Simulation summary

step in which adsorbed CH2NC and adsorbed O react to give adsorbed CHNC and adsorbed OH on Ru(0001)
functional: harmonic transition-state theory on optB88-vdW//rev-vdW-DF2
remark: the same calculation in rev-vdW-DF2 missed its lab check on barriers
log10 of the forward reaction rate per site in s⁻¹ at unit coverages and 200 °C: -4.1
log10 of the forward reaction rate per site in s⁻¹ at unit coverages and 300 °C: -1.2
log10 of the forward reaction rate per site in s⁻¹ at unit coverages and 400 °C: 0.9
log10(k_rev/s⁻¹) at 300 °C, per site at unit coverages: 4.5

the reaction MoCl4* + BH2* → MoCl3* + BH2Cl* on Mo(321)
functional: harmonic transition-state theory on RPBE//rev-vdW-DF2
remark: the barrier may be too low, as DFT didn't follow the whole path; a much lower path may exist; only an estimate, as no saddle converged; a reactant or product has no intact minimum
log10 of the forward reaction rate per site in s⁻¹ at unit coverages and 200 °C: -6.5
log10 of the forward reaction rate per site in s⁻¹ at unit coverages and 300 °C: -3.2
log10 of the forward reaction rate per site in s⁻¹ at unit coverages and 400 °C: -0.9